| Compound | Space group | System | Theory | Remark | Result |
|---|---|---|---|---|---|
| hexagonal TaN | P-6m2, #187 | WC prototype, [0001] compression, all other stresses zero | r²SCAN | past the first instability in r2SCAN | transverse strain (along [2-1-10], at 22% compressive strain) 6.2 %; transverse strain (along [2-1-10], at 24% compressive strain) 7.3 %; transverse strain (along [2-1-10], at 25% compressive strain) 8.6 %; transverse strain (along [2-1-10], at 25.5% compressive strain) 9.5 %; transverse strain (along [2-1-10], at 26% compressive strain) 11.0 % |
| tetragonal WSi2 | I4/mmm, #139 | C11b lattice, tensile axis [001], 8 GPa isotropic pressure maintained, all other σ_ij relaxed, σ and ε taken from the pressurized state | r²SCAN | - | transverse strain (along [100], at 1% tensile strain) -0.2 %; transverse strain (along [100], at 2.5% tensile strain) -0.5 %; transverse strain (along [100], at 5% tensile strain) -0.9 %; transverse strain (along [100], at 7.5% tensile strain) -1.4 % |
| cubic Rh | Fm-3m, #225 | stretched along [100] with all other stress components relaxed to a constant 4 GPa hydrostatic pressure, stress and strain in excess of their hydrostatic values | r²SCAN | run without spin, though a magnetic state lies lower at the highest stress; past the first instability in r2SCAN | transverse strain (along [010], at 27.5% tensile strain) -6.0 %; transverse strain (along [010], at 30% tensile strain) -6.4 %; transverse strain (along [010], at 32.5% tensile strain) -6.7 %; transverse strain (along [010], at 35% tensile strain) -7.0 %; transverse strain (along [010], at 37.5% tensile strain) -7.2 % |
| cubic CoSi2 | Fm-3m, #225 | CaF2 prototype, tensile axis ∥ [100], constant hydrostatic P = 4 GPa, other σ_ij relaxed, σ = ε = 0 under pressure alone | r²SCAN | run without spin, though a magnetic state lies lower at the highest stress | transverse strain (perpendicular to the load and to [010], at 1% tensile strain) -0.4 %; transverse strain (perpendicular to the load and to [010], at 2.5% tensile strain) -0.9 %; transverse strain (perpendicular to the load and to [010], at 5% tensile strain) -1.8 %; transverse strain (perpendicular to the load and to [010], at 7.5% tensile strain) -2.7 %; transverse strain (perpendicular to the load and to [010], at 10% tensile strain) -3.5 %; transverse strain (perpendicular to the load and to [010], at 12.5% tensile strain) -4.2 % |
| GaN | P6_3mc, #186 | ordered alloy with Al substituting for 1 of 4 Ga atoms, wurtzite-type, uncharged Ga3AlN4 cell in space group P3m1 with full (0001) monolayers of Al, [0001] tensile loading with all other stresses relaxed to zero | r²SCAN | - | transverse strain (along [2-1-10], at 1% tensile strain) -0.2 %; transverse strain (along [2-1-10], at 2.5% tensile strain) -0.4 %; transverse strain (along [2-1-10], at 5% tensile strain) -0.8 %; transverse strain (along [2-1-10], at 7.5% tensile strain) -1.0 %; transverse strain (along [2-1-10], at 10% tensile strain) -1.2 %; transverse strain (along [2-1-10], at 12.5% tensile strain) -1.3 % |
| cubic NiAl | Pm-3m, #221 | constant hydrostatic P = −2 GPa, tension ∥ [111], other σ_ij relaxed, σ and ε referenced to the state under P alone | r²SCAN | - | transverse strain (along [1-10], at 1% tensile strain) -0.2 %; transverse strain (along [1-10], at 2.5% tensile strain) -0.5 %; transverse strain (along [1-10], at 5% tensile strain) -1.0 %; transverse strain (along [1-10], at 7.5% tensile strain) -1.4 %; transverse strain (along [1-10], at 10% tensile strain) -1.9 % |
| cubic C | Fd-3m, #227 | constant hydrostatic P = −2 GPa, tension ∥ [100], other σ_ij relaxed, σ and ε referenced to the state under P alone | r²SCAN | - | transverse strain (perpendicular to the load and to [010], at 15% tensile strain) -0.3 %; transverse strain (perpendicular to the load and to [010], at 17.5% tensile strain) 0.0 %; transverse strain (perpendicular to the load and to [010], at 20% tensile strain) 0.2 %; transverse strain (perpendicular to the load and to [010], at 22.5% tensile strain) 0.5 %; transverse strain (perpendicular to the load and to [010], at 25% tensile strain) 0.8 %; transverse strain (perpendicular to the load and to [010], at 27.5% tensile strain) 1.2 % |
| Si | Fd-3m, #227 | ordered alloy with B substituting for 1 of 16 Si atoms, neutral Si15B supercell, space group F-43m, uniaxial tension along [111], all other stress components relaxed | r²SCAN | - | transverse strain (along [1-10], at 15% tensile strain) -2.0 %; transverse strain (along [1-10], at 16.2% tensile strain) -2.0 %; transverse strain (along [1-10], at 17.5% tensile strain) -2.1 %; transverse strain (along [1-10], at 18.8% tensile strain) -2.1 %; transverse strain (along [1-10], at 20% tensile strain) -2.1 % |